| Crystal | Symmetry | Theory | Remark | Result |
|---|---|---|---|---|
| Sr4O2I3Br | Cm | r2SCAN | doubtful | directionally averaged hole effective mass (harmonic mean) 1.226 m_e |
| CsHg2InSe4 | I222 | r2SCAN | doubtful | directionally averaged hole effective mass (harmonic mean) 1.436 m_e |
| K2PbZnF6 | Fm-3m | r2SCAN | - | directionally averaged hole effective mass (harmonic mean) 0.857 m_e |
| KRbCdFCl3 | Imm2 | r2SCAN | doubtful | directionally averaged hole effective mass (harmonic mean) 1.238 m_e |
| Fr2Cs6Te3Se | Fmm2 | r2SCAN | doubtful | directionally averaged hole effective mass (harmonic mean) 2.007 m_e |
| Ag2Cd2In2TeSe5 | P1 | HSE06 | doubtful | directionally averaged hole effective mass (harmonic mean) 0.245 m_e |
| Sr2ZnPAs | Cmc21 | r2SCAN | - | directionally averaged hole effective mass (harmonic mean) 0.349 m_e |
| LaCdAsO | P4/nmm | LDA | - | directionally averaged hole effective mass (harmonic mean) 0.278 m_e |
| Sr2CdO3 | I4/mmm | LDA | doubtful | directionally averaged hole effective mass (harmonic mean) 1.160 m_e |
| Cd4S2SeTe | I-42m | vdW-DF-C09 | - | directionally averaged hole effective mass (harmonic mean) 0.200 m_e |
| Ca3BPO3 | P6_3/mmc | mBJ | doubtful | directionally averaged hole effective mass (harmonic mean) 1.577 m_e |
| LiLuPtSn | F-43m | LDA | - | directionally averaged hole effective mass (harmonic mean) 0.257 m_e; VRH shear modulus G 63.70 GPa; VRH-averaged elastic modulus E 162.4 GPa; C11 170.8 GPa; C12 94.83 GPa |
| RbNa2BiBr6 | R3 | r2SCAN+D3(BJ)-ATM | - | directionally averaged hole effective mass (harmonic mean) 2.684 m_e |
| RbNa2OCl | P4/mbm | r2SCAN | doubtful | directionally averaged hole effective mass (harmonic mean) 1.460 m_e |
| LuScInF7 | Amm2 | r2SCAN | - | directionally averaged hole effective mass (harmonic mean) 3.362 m_e; ω_max(Γ) of the simulation cell 530.7 cm⁻¹ |
| Pb2SnSSe2 | Imm2 | mBEEF | - | directionally averaged hole effective mass (harmonic mean) 0.119 m_e |